DFT results

crystal  system  functional  remark  Hf 4f7/2 binding energy shift relative to the substrate peak [eV]
aminated (001) surface of monoclinic HfO2 with 3.8 bridging NH2 and 3.8 bridging OH groups per nm²  Hf atom (bonded to 4 N, and to O and N of the surface) of intact adsorbed Hf(NMe2)4, coverage 0.95 per nm²  HSE06 ΔSCF on r²SCAN+rVV10 geometries  its lab check passed, but had no case like this; the surface is metastable, as it has a lower form; at best metastable, as a reacted form is lower; less sure for a transition metal in a compound  -0.87